Compound; Symmetry; Case; Method; Remark; CBM effective mass [m₀]
Na2S2O5; No. 11; -; DFT (PBEsol); -; 1.64
KRbTlI3; C2/c; -; optB86b-vdW; doubtful; 0.45
YAl3O6; R-3; -; DFT (PBEsol); -; 0.42
LiCd2AlSe4; No. 82; -; r2SCAN meta-GGA; -; 0.19
Sr3S2Se; No. 164; -; revTPSS; -; 0.40
Li2CaMgBrCl5; No. 1; -; optB88-vdW; -; 0.42
ordered Cd0.5Hg0.5InF5; No. 2; -; HSE06 hybrid DFT; -; 0.48
CuAuC8N6; No. 8; -; PBEsol+D3; doubtful; 5.10
ordered Ca2CdSb0.5As0.5Bi; No. 8; -; r2SCAN meta-GGA; -; 0.32
KLiO; No. 216; -; SOGGA; -; 0.45
KLiSe6At2; R3; -; DFT (PBEsol); doubtful; 0.41
NaLuPoTe; No. 160; 1 + 1 superlattice; r2SCAN meta-GGA; -; 0.45
Mg3MnSe2Te2; No. 160; -; DFT (PBEsol); "not the ground state; doubtful: the gap is so narrow that the bands may be inverted"; 3.89
ordered InSeBr0.5I0.5; No. 8; -; rVV10; doubtful: it relaxed to a cell whose proportions differ from the given one's by over 8%; 0.14
RbCdP; No. 194; -; GAM; -; 0.05
ordered Ga0.8Al0.2P; No. 119; -; r2SCAN meta-GGA; doubtful; 0.34
Ba2IrH5; No. 107; -; r²SCAN+rVV10; -; 1.53
ordered GaTeBr0.5I0.5; No. 8; -; r²SCAN+D3(BJ); -; 0.38
CaTlO6I; No. 149; -; r²SCAN+D3(BJ)-ATM; -; 0.42
HfNb2WO10; No. 99; -; mBEEF; -; 0.91
Au2Al2STeSe2; C2; -; DFT (PBEsol); -; 0.27
ZrNb3O6; No. 148; -; DFT (PBEsol); -; 2.16
NaLi2Ta3O6; No. 8; -; DFT (PBEsol); doubtful; 1.19
Ba2PtH4; No. 139; -; BEEF-vdW; -; 0.54
ZrPd2O6; No. 162; -; HLE17; -; 0.83
Sc6YBiO12; No. 148; -; LMBJ; doubtful; 4.76
Cs3ClI2; No. 164; -; DFT (PBEsol); -; 0.35
AgInSe2O8; No. 12; -; TASK; -; 0.48
CsKCd2OSe2; No. 8; -; DFT-LDA; -; 0.19
BaO4IBr; No. 41; -; SOGGA; -; 0.70
MgGeTe2; No. 166; -; TASK; doubtful; 0.23
Ba3Ca3Bi2SbH3; No. 155; -; AM05; -; 0.28